When orthorhombic intermetallic Rh₆CuAg₇ (Amm2) is calculated with MACE-MPA-0 (machine-learned potential), the transverse speed of sound in a polycrystal is 2.111 km/s and the elastic Debye temperature is 279.8 K.
When a neutral In-on-Se antisite (site 1 of 4) in hexagonal indium gallium selenide (InGaSe₂) (P6̄m2) (48 atoms/cell) is calculated with HSE06+D3(BJ), the theoretical gap between filled and empty levels is 0.000 eV and the largest spin moment on one atom is 0.082 μB.
When Hf16Zr4C15N (Cm) is calculated with r²SCAN, the lattice constant a is 14.77 Å, the lattice constant b is 9.222 Å and the lattice constant c is 10.44 Å.
We ran r2SCAN+D3(BJ) on the (101) face of tetragonal barium oxide (Ba₅O₄) (I4/m) (9.3 Å thick film) and found that its ionization potential is 2.42 eV.
When a neutral Ti-on-Sn antisite (site 2 of 3) in trigonal Sn₃TiS₂Se₆ (P3m1) (36 atoms/cell) is calculated with r2SCAN+D3(BJ), the net spin moment of the cell is 0.061 μB and the largest spin moment on one atom is 0.042 μB.
When monoclinic aluminum gallium titanium oxide (AlGa₃Ti₂O₁₀) (Cm) is calculated with r²SCAN (remark: doubtful), the hole mass (harmonic mean over directions) is 1.615 m_e.
We ran HISS on the (100) surface of ZnP2 (Pna21) (13.8 Å film) and found that its electron affinity is 3.16 eV.
We ran r²SCAN on a neutral Cu-on-Se antisite in cubic molybdenum copper selenide (MoCu₃Se₄) (P4̄3m) (32 atoms/cell) and found that its density of states within about 0.4 eV of the Fermi level is 0.572 states/eV per atom.
We ran GGA-PBEsol on monoclinic Zn₄STeSe₂ (Pm) and found that its volume is 22.9 Å³/atom.
We ran HISS on the orthorhombic Li₂NaAsO₄ (010) surface (Pmn2₁) (10.4 Å thick film) and found that its theoretical smallest direct gap is 6.860 eV.
When monoclinic Al₃Ga₂BSb₆ (Cm) is calculated with MACE-MPA-0 (machine-learned potential), the bulk modulus is 54 GPa.
We ran PBEsol+DMFT on a Ga substitutional on Cr in AlB2-type chromium diboride (1-in-8 replacement) and found that its largest lasting moment of a d shell in the paramagnet is 1.244 μB and its largest instantaneous moment of a d shell is 2.229 μB.